DFT results

Ti2Zn3 in I4/mmm, No. 139 by r2SCAN meta-GGA => volume scaling exponent of the magnetic moment 0.85, bulk modulus 112 GPa